First-principles data

r²SCAN+SOC run on MgBa₂F₆ (P2₁/c) finished: valence-band spin splitting = 0.00 meV, valence-band spin-splitting coefficient α = 0.00 eV Å, SOC-induced conduction-band spin splitting = 0.00 meV, spin-splitting coefficient α for conduction electrons = 0.00 eV Å
r2SCAN run on Ca2YBiO6 (R-3) finished: band gap pressure coefficient = 74.3 meV/GPa, theoretical slope of Eg versus the natural logarithm of volume = -8.98 eV, theoretical volume deformation potential of the minimum direct band gap = -8.44 eV, bulk modulus (K) = 121 GPa
r²SCAN+U run on CrIn₂F₆ (P1̄) finished: m*h (9° off [111]) = 6.9 m₀, m*h (18° off [011̄]) = 16 m₀
r²SCAN+rVV10 run on In₂Eu₃P₄ (Pnnm) finished: B/G ratio = 1.52, compressional wave velocity = 4.09 km s⁻¹, sound velocity vT (shear mode) = 2.42 km s⁻¹, average elastic wave velocity vm = 2.68 km s⁻¹, Debye temperature θD = 274 K, minimum phonon thermal conductivity = 0.59 W m⁻¹ K⁻¹
r2SCAN run on BiSn₃Ir₄Sr₂ (P4̄m2), 119Sn Mössbauer spectroscopy finished: ⟨δ⟩ relative to CaSnO₃ or SnO₂ = 1.60 mm/s
r2SCAN run on Ga₆Sr₅O₁₄ (P2₁/c) finished: effective mass of electrons = 0.38 m₀
r²SCAN+U run on Na₂CaMnAl₂P₂O₁₀H₂F₄ (P1̄) finished: distance between the nearest hydrogen and oxygen atoms = 0.98 angstrom, distance between the nearest phosphorus and oxygen atoms = 1.53 angstrom, distance between the nearest aluminum and fluorine atoms = 1.85 angstrom, distance between the nearest manganese and oxygen atoms = 2.16 angstrom, distance between the nearest calcium and fluorine atoms = 2.28 angstrom, distance between the nearest sodium and fluorine atoms = 2.30 angstrom
r²SCAN+U run on VMnTlF₆ (C2) finished: site-resolved magnetic moment (Mn) = 4.27 Bohr magnetons, site-resolved magnetic moment (V) = 1.55 Bohr magnetons
r2SCAN run on Sn₃Ce (Pm3̄m) finished: density of states at the Fermi level = 0.76 per eV per atom
r2SCAN run on MgCa₃S₄ (P4/mmm) finished: elastic constant C11 = 120 GPa, elastic constant C12 = 42.5 GPa, elastic constant C13 = 28.1 GPa, elastic constant C33 = 140 GPa, elastic constant C44 = 38.8 GPa, elastic constant C66 = 55.6 GPa
r2SCAN run on Ga₂Ir₂Y (P4/nmm) finished: unscreened plasma frequency = 4.22 eV, root mean square (RMS) electron velocity on the Fermi surface = 5.50 ×10⁵ m/s, interconnect figure of merit ρλ = 15.7 ×10⁻¹⁶ Ω m², minimum plasma energy ħω_p = 3.36 eV, plasma frequency along the direction where it is highest = 4.59 eV, resistivity scaling figure of merit ρλ for the best axis = 13.2 ×10⁻¹⁶ Ω m²
r2SCAN run on Sn₂AgLa₃ (Pnma) finished: ΔHf = -0.76 eV/atom
r²SCAN+rVV10 run on ZrAg₂Br₆ (R3̄) finished: theoretical Eg (direct) = 2.15 eV
HSE06 run on USrTlBr₆ (P3̄1c) finished: largest unsigned sphere-projected magnetic moment among uranium sites = 2.79 Bohr magnetons
r2SCAN run on AuCu₅BaP₂ (P4/mmm) finished: 5d-projected local density of states at the Fermi level per eV per barium atom = 0.17, 3d-projected local density of states at the Fermi level per eV per copper atom = 0.10, 5d-projected local density of states at the Fermi level per eV per gold atom = 0.033, 3p-projected local density of states at the Fermi level per eV per phosphorus atom = 0.31
r2SCAN run on Sn₁₃Fe₂ (P1̄) finished: average Bader charge of Fe = -0.22 e, average Bader charge of Sn = 0.03 e
r²SCAN shifted to the HSE06 gap run on TcAcCaN₄ (P2₁/m) finished: theoretical absorption onset relative to the band gap = 0.50 eV, direct absorption edge (α = 10 μm⁻¹) = 3.38 eV, direct absorption coefficient at 589 nm = 0.00 per μm, ideal PCE at 0.5 μm absorber thickness (direct transitions only) = 3.7 %
r2SCAN run on In₆IrBa₂ (P3̄m1) (remark: elastically unstable) finished: theoretical density = 7.56 g/cc
r2SCAN run on Hf2RuSi2 (Immm) finished: D(EF) with spin-orbit interaction = 0.45 per eV per atom, SOC-corrected cohesive energy = 6.39 eV/atom
r2SCAN run on Au₂CoSc₈ (C2/m) finished: 3d-projected electron count per Sc site in the occupied bands = 1.9, DOS-weighted average of E − EF over occupied Sc 3d states = -1.36 eV, 3d-projected electron count per Co site in the occupied bands = 7.9, DOS-weighted average of E − EF over occupied Co 3d states = -2.09 eV, 5d-projected electron count per Au site in the occupied bands = 9.5, DOS-weighted average of E − EF over occupied Au 5d states = -5.33 eV
r2SCAN run on Ir₆WZr (P6̄m2) finished: lightness (L*) = 81, CIELAB a* = 0.00, CIELAB yellow-blue coordinate b* = -2, C* = 2
r2SCAN run on Sc₄Y₂C₃S₃ (C2/c) finished: average Bader charge of Y = 1.87 e, average Bader charge of Sc = 1.78 e, average Bader charge of C = -2.21 e, average Bader charge of S = -1.41 e
r²SCAN+rVV10 run on CuRhBa₂ (R3m) finished: distance between the nearest rhodium and copper atoms = 2.52 angstrom, distance between the nearest barium and rhodium atoms = 3.23 angstrom, distance between the nearest barium and copper atoms = 3.24 angstrom
r2SCAN run on RhZrMg₂ (P4mm) finished: imaginary part of the interband dielectric function at 3 eV = 17, imaginary part of the interband dielectric function at 5 eV = 7.2
r2SCAN run on IrY₃Si₂ (Pnma) finished: maximum ρλ over the transport axes = 98.1 ×10⁻¹⁶ Ω m², current spin polarization = 30 %
r²SCAN+U run on Na2CaCoCl6 (R3) finished: magnetic moment per atom = 0.30 μB per atom
r2SCAN run on Mg4RhCu (I422) finished: hyperbolic spectral bandwidth Δ(ħω) = 0.00 eV, average interband contribution to Im(ε) in the 800–2500 nm range = 61
r2SCAN run on ZnCu₂Mn (Fm3̄m) finished: Re(ε) at 633 nm = -11, optical dielectric constant (imaginary part, 633 nm) = 5.1
r2SCAN run on ZrCuZnSn (Pmmm) finished: 4d-projected local density of states at the Fermi level per eV per zirconium atom = 0.87, 3d-projected local density of states at the Fermi level per eV per copper atom = 0.096, 3d-projected local density of states at the Fermi level per eV per zinc atom = 0.009, 5s-projected local density of states at the Fermi level per eV per tin atom = 0.003, 5p-projected local density of states at the Fermi level per eV per tin atom = 0.12
r²SCAN+rVV10 run on C₉H₆FeO₈ (P1̄) finished: elastic constant C45 = 1.7 GPa, elastic constant C46 = 2.3 GPa, elastic constant C56 = -1.0 GPa
r2SCAN run on Cu₂Pt₈Co (C2/m) finished: abs(CQ) for Cu = 4.94 MHz, highest zero-field quadrupole resonance frequency of the Cu nuclei = 2.74 MHz
r2SCAN run on MnPt6Cu (Fm-3m) finished: abs(CQ) for Cu = 0.848 MHz, highest zero-field quadrupole resonance frequency of the Cu nuclei = 0.424 MHz